formula & space group & system & method & remark & anisotropic hyperfine constant b of ⁹³Nb (A∥ = a + 2b) [MHz] \\
\hline
monoclinic ZrO2 & P21/c & Nb on Zr's site next to interstitial O, charge -2, spin 1/2, about C1 symmetry, nucleus: Nb with 8 O at 2.04 to 2.39 Å, part of the defect and with the most spin & hybrid DFT (HSE06) & transition-metal guests' couplings missed their lab check; the orbital term is left out, and may be large & 98.4 \\